Crystal	Symmetry	System	Theory	Remark	Result	experiment
NiCu₃	Pm3̄m	-	r²SCAN	-	bulk resistivity at room temperature 3.0 μΩ-cm	Cu0.75Ni0.25 (alloy, Fm-3m): resistivity 30.6 μΩ cm (polycrystal, 293 K, annealed, nominal composition)
Rb2NaCe3S6	C2/m	-	HSE	-	net magnetization 0.25 μ_B/atom	-
rock-salt TiN	-	under biaxial strain of +1% in the (111) plane	DFT-LDA	without LO-TO splitting	highest-frequency Γ mode without LO–TO splitting 542 1/cm	-
YHfNO₂	I2₁2₁2₁	-	GGA-PBEsol	-	directional harmonic mean hole mass ⟨1/mh*⟩⁻¹ 0.973 m_e; shear modulus (VRH average) 61.52 GPa; aggregate Young's modulus Y (VRH) 167.0 GPa; VRH Poisson's ratio 0.357; polycrystalline longitudinal elastic wave velocity vl 5.836 km s⁻¹; aggregate shear-wave velocity VS 2.752 km s⁻¹	-